Calculated properties

rev-vdW-DF2//r²SCAN+rVV10 predicts that EtSH adsorbed on bare Si(100), with buckled dimers (p(2×2)) (coverage 0.85 per nm², reacted: split into C2H5S (on Si) and H (on Si), 1 S-H bond opened) (remark: the same calculation in r2SCAN+rVV10 missed its lab check; other products may be lower) has a reactive adsorption energy E_ads vs. gas-phase adsorbate (more negative = stronger binding) of -2.54 eV.